According to DFT-LDA, a perovskite superlattice with SrTiO3 and SrSnO3 layered parallel to the (111) plane (P21/c symmetry, 1/1 cation layers per period, zero-stress geometry, a ≤ b ≤ c in pseudocubic notation, single-domain state at constant strain and 0 K) (remark: the same calculation in r2SCAN+rVV10 missed its lab check; omits the quantum motion that keeps real SrTiO3 non-polar) has a lowest principal static dielectric constant of 24.9, an intermediate principal component of the diagonalized static dielectric tensor of 28.2 and a static dielectric constant κ along the highest-permittivity principal axis of 31.6.
According to DFT-LDA, rutile TiO2 with 2 La for Ti and 1 O vacancy in 16 formula units (lowest arrangement found, stress-free, space group P1, the ideal rutile cell's axes a ≤ b, single domain at 0 K and fixed strain) (remark: the same calculation in r2SCAN+rVV10 missed its lab check; the rutile cell is partly reconstructed; the rutile cell can't hold a distortion that may lower it; the cell is polar, so this may be a frozen ferroelectric's response; undoped rutile TiO2 comes out much too soft) has a lowest principal static dielectric constant of 49.8, an intermediate principal component of the diagonalized static dielectric tensor of 69.4 and a static dielectric constant κ along the highest-permittivity principal axis of 100.
According to DFT (PBEsol), rutile TiO2 with 1 Y for Ti and 1 Ta for Ti in 16 formula units (lowest arrangement found, stress-free, space group Cm, the ideal rutile cell's axes a ≤ b, single domain at 0 K and fixed strain) (remark: the same calculation in r2SCAN+rVV10 missed its lab check; the rutile cell can't hold a distortion that may lower it; functionals disagree on how polar it is; undoped rutile TiO2 comes out much too soft) has a lowest principal static dielectric constant of 189, an intermediate principal component of the diagonalized static dielectric tensor of 232 and a static dielectric constant κ along the highest-permittivity principal axis of 349.
According to DFT (PBEsol), a perovskite cell of 8 SrTiO3 units with 6 of its titanium atoms replaced by zirconium (one special quasirandom structure, stress-free geometry, space group P21, pseudocubic a ≤ b ≤ c, mechanically clamped single domain at 0 K) (remark: the same calculation in r2SCAN+rVV10 missed its lab check; the cell is polar, so this may be a frozen ferroelectric's response; omits the quantum motion that keeps real SrTiO3 non-polar) has a lowest principal static dielectric constant of 38.4, an intermediate principal component of the diagonalized static dielectric tensor of 49.6 and a static dielectric constant κ along the highest-permittivity principal axis of 66.6.